## Y2CuGa (Fm-3m)
HSE06 results
heat of formation: -0.51 eV/atom

## BaSrTa2O6 (P4/mmm)
vdW-DF2 results
heat of formation: -3.24 eV/atom

## ordered HgGe$_{0.5}$Si$_{0.5}$As$_{2}$ (I-4, #82)
optB88-vdW results
heat of formation: -0.08 eV/atom

## Cd3Ga3Sb3SeS2 (Cm)
r2SCAN results
heat of formation: -0.51 eV/atom

## LaCuBN (P4/nmm, #129)
mBEEF results
remark: doubtful: it includes the strain energy of another functional's geometry
heat of formation: -0.84 eV/atom

## YPd$_{2}$Al (R-3m, #166)
optB88-vdW results
heat of formation: -0.95 eV/atom

## Nb$_{3}$C$_{2}$ (P-3m1, #164)
HSE06 results
heat of formation: -0.65 eV/atom

## RhLiCu$_{4}$ (F-43m, #216)
LAK results
heat of formation: 0.03 eV/atom

## K$_{2}$Bi$_{2}$O$_{2}$SSe (P4mm, #99)
HSE06+D3(BJ) results
remark: doubtful: it includes the strain energy of another functional's geometry
heat of formation: -0.90 eV/atom

## Mg$_{3}$BN$_{3}$ (magnesium boronitride) (P4/mmm, #123)
r2SCAN+SOC results
heat of formation: -0.99 eV/atom

## NaLa$_{2}$TaS$_{6}$ (R3, #146)
MACE-MPA-0+D3(BJ) (machine-learned potential) results
heat of formation: -1.68 eV/atom

## Na3PO4 (I-42m)
HSE06 results
heat of formation: -2.24 eV/atom
experiment: Na3PO4 (P-421c): formation enthalpy = -1917.4 kJ/mol (298 K)

## Zr$_{2}$TiZn (P4$_{2}$/mmc, #131)
MS-B86bl results
remark: doubtful: it includes the strain energy of another functional's geometry
heat of formation: -0.09 eV/atom

## ordered Mg$_{0.5}$Cd$_{0.5}$GeBiAs (C2, #5)
r2SCAN results
remark: doubtful: it includes the strain energy of another functional's geometry
heat of formation: -0.05 eV/atom

## Pt$_{3}$PdSi$_{2}$ (C222, #21)
PET-MAD-S 1.6 (machine-learned potential) results
remark: doubtful
heat of formation: -0.75 eV/atom

## NiRh5 (P-6m2)
PBEsol results
heat of formation: 0.06 eV/atom